Computed values

We ran RPBE ΔSCF on r2SCAN+rVV10 geometries on a surface Cu atom (bonded to 8 Cu, and to Hf of the adsorbate; 0.3 Å below the adsorbate-free surface's top heavy atom) beside intact adsorbed HfCl4 on clean Cu(100) (coverage 0.99 per nm²) (remark: its lab check passed, but had no case like this) and found that its Cu 2p3/2 core-level binding energy (CLBE, Fermi-level reference, aligned to one measured peak) is 933.27 eV and its Cu 2p3/2 BE shift from the substrate signal is 0.46 eV.